Q: What does DFT (PBEsol) give for the Al(Sc) defect in orthorhombic Y3ScO6 (yttrium scandium oxide) (Cmc21) (substituted fraction x = 1/4) (remark: doubtful: two programs disagree under PBEsol)?
A: The substitution energy is 1.31 eV.

Task: estimate the DFT (PBEsol) result for the (1 0 1) surface of tetragonal Co4PdAl5 intermetallic (P4/mmm) (5.5-Å-thick slab) (remark: doubtful: the differences between the cells may be largely numerical noise or rounding).
Answer: work function 4.17 eV